Calculated properties

Q: What does r²SCAN+rVV10 give for the reaction Zr-O + H2O → Zr-OH + H-O of one molecule with one Zr-O bond in amorphous ZrO2 (at one 2.05 Å bond picked as typical, with the attacked Zr bonded to 6 O, and the leaving O to 3 Zr at angles of 99° and 125° to the bond) (remark: barely checked against measurements; a learned potential made the glass; other bonds change too; probably about 0.2 eV too low, to judge by coupled cluster on molecules; the search is unsure in glasses with a metal; the attacked bond doesn't fully break)?
A: The E_TS (vs. free gas + empty glass) is 1.78 eV.

Task: estimate the DFT-r2SCAN result for an O atom (bonded to 3 In and 1 Ga; 2.87 Å from the defect) at an O vacancy holding one H (charge +1; as H on metal; the missing O was bonded to 1 In, 1 Ga and 1 Zn; nearest metals Ga at 1.8 Å, In at 2.3 Å, Zn at 2.6 Å, Ga at 3.3 Å and Zn at 3.5 Å) in amorphous In-Ga-Zn-O (In:Ga:Zn = 2:1:1) (remark: such values missed their lab check; a learned potential made the glass).
Answer: C_Q(¹⁷O) 1.90 MHz and η_Q 0.58

Q: What does r²SCAN ΔSCF give for C on N's site next to O on N's site in wurtzite AlN (P63mc) (charge 0, atom: Al with 1 C at 1.88 Å, 2 N at 1.88 Å and 1 O at 2.03 Å, 1.9 Å from the defect) (remark: such values missed their lab check, which had only other elements)?
A: The Al 2p core-level shift relative to the perfect crystal is -0.10 eV, the initial-state contribution to the Al 2p core-level shift relative to the perfect crystal is -0.01 eV and the screening contribution to the Al 2p binding-energy shift with respect to the pristine crystal is -0.09 eV.

Q: What does RPBE on rescaled r²SCAN geometries give for the Mg-F pair (Mg on Cu's site and F on Cu's site) in copper (No. 225) (108-site supercell, 4.25 Å apart, on lattice sites 4.37 Å apart, sharing 2 host neighbours) (remark: the same calculation in r2SCAN missed its lab check on indium's pairs in Cu and Ag)?
A: The E_b (positive if bound) is 0.011 eV.

Q: What does DFT-r2SCAN give for orthorhombic antipolar ZrO2 (space group No. 61, Pbca) containing magnesium on 3.12% of its cation sites and charge-balancing oxygen vacancies on 1.56% of its O sites (clamped to the polar phase's (111) plane at -2% biaxial strain, in its own lowest orientation, one quasi-random Zr31MgO63 cell) (remark: not checked against measurements)?
A: The computed band gap E_g (counting any defect levels) is 4.2 eV.

Task: estimate the r²SCAN+rVV10 result for the reaction HCl(g) → Cl(surface) + 1/2 H2(g) on Al(100) slab, initially bare, with Cl surface coverage of 9.4 atoms per square nanometre (1.27 nm² cell) (remark: this method missed its lab check; a rebuilt layer, which a real surface needn't reach).
Answer: mean ΔE_rxn from zero up to this coverage -1.44 eV

Q: What does ωB97X-D3(BJ) give for gaseous YBr3⁺ (doublet, cation of: yttrium tribromide)?
A: The zero-point vibrational energy is 0.063 eV.

Task: estimate the DFT-r2SCAN result for a Ga dangling bond (backed by three N) near the interface of Si3N4 on the polar faces of Al0.25Ga0.75N (0.6 Å into the Al0.25Ga0.75N from interface 1, the metal face, (0001), of Al0.25Ga0.75N against Si3N4, total charge +1, reaction: Ga-H + H on an anion → bare Ga + H2) (remark: one path at one site in one model; not checked against measurements).
Answer: forward barrier height 1.30 eV, reverse barrier 0.39 eV and energy change of the reaction (products minus reactants) 0.92 eV

Q: What does HSE06 on r²SCAN geometries give for an O atom (bonded to 3 In; 3.60 Å from the defect) at interstitial H (charge -1; as a hydroxyl; nearest metals In at 2.6 Å, In at 2.8 Å, In at 2.9 Å, Ga at 3.0 Å and In at 3.1 Å) in amorphous In-Ga-Zn-O (In:Ga:Zn = 2:2:1) (remark: such values missed their lab check; a learned potential made the glass; the structure isn't a minimum in HSE06; metals trap two of the electrons, and in HSE06 such forms are almost never as stable as charge +1; includes a lasting rearrangement of the glass)?
A: The C_Q(¹⁷O) is 5.34 MHz.

Task: estimate the DFT-r2SCAN result for Pca2₁ ZrO2 with Gd on 12.5% and Nb on 12.5% of the cation sites (stress-free, one quasi-random Zr24Gd4Nb4O64 cell, lowest unconstrained path found for polarization reversal in 32 formula units) (remark: not checked against measurements; the saddle is unconfirmed).
Answer: activation barrier for ferroelectric switching 4.1 meV per formula unit

Task: estimate the DFT-r2SCAN result for an O atom (bonded to 2 In, 1 Ga and 1 Zn at 1.94 to 2.24 Å) in amorphous InGaZnO4 (defect-free, quenched sample 1) (remark: such values missed their lab check; a learned potential made the glass).
Answer: C_Q(¹⁷O) -1.67 MHz and η_Q 0.36

Task: estimate the PBEsol on r²SCAN+rVV10 geometries result for perovskite CaHfO3 ((110) film at -2% biaxial strain, space group Pnma, pseudocubic axes a ≤ b) (remark: this method missed its lab check).
Answer: optical dielectric constant along the a axis 4.48, electronic dielectric constant ε_∞ along b 4.48 and clamped-ion dielectric constant in the c direction 4.37

Task: estimate the DFT-r2SCAN result for a Ga atom (bonded to 4 O; 3.16 Å from the defect) at an O vacancy holding one H (charge -1; as H on metal; the missing O was bonded to 1 Ga and 3 Zn; nearest metals Ga at 1.6 Å, Zn at 1.6 Å, Ga at 2.0 Å, Ga at 3.2 Å and Ga at 3.3 Å) in amorphous In-Ga-Zn-O (In:Ga:Zn = 1:3:2) (remark: not checked against measurements; a learned potential made the glass; it may ionize in a larger cell; metals trap two of the electrons, and in HSE06 such forms are almost never as stable as charge +1; without the cell's charged background, about 0.2 eV higher per unit of positive charge; with the core hole its sign may differ).
Answer: ΔE_B(Ga 1s, initial state) with respect to the pristine-film Ga average -0.03 eV and initial-state ΔBE(Ga 1s) vs. the same atom without the defect -0.09 eV

Q: What does PBE0-D3(BJ)//ωB97X-D3(BJ) give for the gas-phase ion-pair dissociation e⁻ + AlOCl → AlCl⁺ + O⁻ + e⁻ (remark: not checked against measurements)?
A: The reaction threshold energy from thermochemistry at 0 K is 11.91 eV.

Q: What does r²SCAN ΔSCF on r²SCAN+rVV10 geometries give for a surface Ru atom (bonded to H, 6 Al and 4 Ru, and to Si of the adsorbate; 0.1 Å above the adsorbate-free surface's top heavy atom) beside reacted SiHMe3 (split into C2H6Si (on Ru), H (on Ru) and CH3 (on Ru)) on clean RuAl(110) surface (coverage 1.00 per nm²) (remark: its lab check passed, but had no case like this; other products may be lower)?
A: The Ru 3d5/2 chemical shift referenced to the substrate's own Ru 3d5/2 line is 0.40 eV, the initial-state term of ΔE_B(Ru 3d5/2) relative to the substrate line is 0.30 eV and the final-state component of the Ru 3d5/2 CLS (referenced to the substrate line) is 0.10 eV.

Task: estimate the ωB97M-V/SMD//B3LYP-D4 with 12 explicit outer waters result for the aqueous equilibrium [Hf(C3H2O4)(OH)2(H2O)4] ⇌ [Hf(C3H2O4)(OH)3(H2O)]⁻ + 2 H2O + H⁺ (ligand, in any protonation state: malonate) (remark: this method missed its lab check; the method's mean absolute error on like measurements is 1.6 log units).
Answer: acid dissociation constant (pKa) at 25 °C 4.4 and standard reaction Gibbs energy at 25 °C 25.1 kJ mol⁻¹